Computed values

TlCoMnSe$_{3}$ [P2$_{1}$/m] was studied in DFT-r2SCAN, where its barycentre of the filled part of the Mn 3d band referenced to the Fermi energy equals -3.46 eV, its per-atom electron population of the occupied Se(4p) states equals 4.7 and its barycentre of the filled part of the Se 4p band referenced to the Fermi energy equals -3.08 eV. Within DFT-r2SCAN, RbLuCuS$_{3}$ [Cmcm] is found to have a barycentre of the filled part of the Cu 3d band referenced to the Fermi energy of -2.49 eV, a per-atom electron population of the occupied S(3p) states of 4.8 and a barycentre of the filled part of the S 3p band referenced to the Fermi energy of -2.32 eV.